Simulation summary

With r2SCAN+D3(BJ), we obtain for a neutral Zr vacancy (next to 2 S and 4 Se) in HfZrSSe3 in P2/m (24-atom cell, from the pure elements) a ΔEf of 7.84 eV.
With PBEsol+D3(BJ), we obtain for MgGa2SiN4 (100) in I-42m (11.4 Å slab) a theoretical lowest direct band-gap energy E_dir of 0.201 eV.
Calculations on the neutral point defect Hf_i in Hf3C2Sb in P6_3/mmc (36-atom cell, chemical potentials of the pure elements) with PET-OMat-S (machine-learned potential) (remark: doubtful: the cell, or its vacuum, may be too small for this result) yield a ΔEf of 4.55 eV.
With DSH, we obtain for InGaAlP3 in P2_1 a theoretical widest band gap in the vicinity of the Fermi level of 2.458 eV and a theoretical electronic gap between occupied and empty levels of 2.458 eV.
With HSE06+D3(BJ), we obtain for a sheet of GaAl2Te3 in C2/m (2 layers) an E_vac − E_CBM of 3.13 eV.
Calculations on Ca3Ag2Zn (110) in P4/mmm (7.7 Å slab) with DFT (PBEsol) yield an electronic density of states near the Fermi level (within about 0.2 eV) of 0.752 states/eV per atom.
With DFT-LDA, we obtain for MoCu4 (110) in I4/mmm (5.4 Å slab) an electronic density of states near the Fermi level (within about 0.2 eV) of 0.756 states/eV per atom.
With HSE12s, we obtain for Co4Ni in Immm a theoretical band gap Eg of 0.00 eV.
Calculations on Mn5ZnGa4 in P4/mmm with HSE03 yield a theoretical band gap Eg of 0.00 eV.
Calculations on Fe5Si (10-10) in P-3m1 (10.2 Å slab) with EV93 yield an electronic density of states near the Fermi level (within about 0.2 eV) of 0.816 states/eV per atom, a spin polarization ratio near the Fermi energy of -31.02 % and a largest on-site spin moment of 2.699 μB.
Calculations on Co2Pt2Cu3 (001) in C2/m (11.9 Å slab) with r2SCAN meta-GGA yield a mean nearest-neighbour (NN) spacing of 2.515 Å, an extent of the slab's atomic coordinates along the surface normal of 10.90 Å and a shortest nearest-neighbor distance of 2.471 Å.
Calculations on NiPt3Ag5 in Imm2 with r2SCAN meta-GGA yield a mass density of 13.79 g/cm3, a mean nearest-neighbour (NN) spacing of 2.709 Å, an a-axis length of 3.928 Å, a unit cell dimension b of 8.498 Å, a unit-cell parameter c of 8.539 Å and a mean bond length at the Ni site for 12-fold coordination of 2.782 Å.
With HSE06 hybrid DFT, we obtain for Mn2CoAl2B2 (100) in Cmmm (7.1 Å slab) an electron work function of 4.17 eV.
Calculations on CsRb3Br4F4 in Amm2 with HSE06 hybrid DFT yield a mass density of 3.774 g/cm3, a mean nearest-neighbour (NN) spacing of 2.559 Å, an a-axis length of 5.886 Å, a unit cell dimension b of 5.885 Å, a unit-cell parameter c of 19.94 Å and a mean bond length at the Rb site for 5-fold coordination of 2.912 Å.
With AM05, we obtain for a neutral Se vacancy (site 2 of 2) in Pb5S2Se2Te in Cm (30-atom cell, from the pure elements) (remark: doubtful: it includes the strain energy of another functional's geometry) a ΔEf of 2.25 eV.
Calculations on the neutral point defect Fe_Al in Fe2AlGe in P4/mmm (32-atom cell, chemical potentials of the pure elements) with DFT (PBEsol) yield a ΔEf of 0.63 eV.